Computed values

According to r²SCAN, F on N's site in wurtzite GaN (P63mc) (net spin 1 μB at charge +1 and 0 μB at charge 0) (remark: one charge is never the lowest (negative U)) has a configuration coordinate displacement ΔQ for the +1/0 transition of 5.11 amu^½ Å and a largest atomic displacement between the +1 and 0 charge states of 0.47 angstrom.
At the HISS level, an Ir-for-Si substitution (IrSi) in β-silicon nitride (total magnetization (μB): 1 for q = -2, 0 for q = -3, metastable minimum for q = -2) (remark: the spin is unsure) shows a configuration coordinate displacement ΔQ for the -2/-3 transition of 4.81 amu^½ Å and a largest atomic displacement between the -2 and -3 charge states of 0.74 angstrom.
At the r²SCAN level, Sr on Hf's site in monoclinic HfO2 (P21/c) (net spin 0 μB at charge 0 and 1 μB at charge -1, in a metastable form at charge -1) (remark: one charge is never the lowest (negative U)) shows a configuration coordinate displacement ΔQ for the 0/-1 transition of 8.73 amu^½ Å and a largest atomic displacement between the 0 and -1 charge states of 1.60 angstrom.
According to r²SCAN, a Br-for-O substitution (BrO) in α-quartz silica (No. 154) (N↑ − N↓ equivalent to 0 μB at q = +1 and 1 μB at q = 0) has a configuration coordinate displacement ΔQ for the +1/0 transition of 5.39 amu^½ Å and a largest atomic displacement between the +1 and 0 charge states of 0.90 angstrom.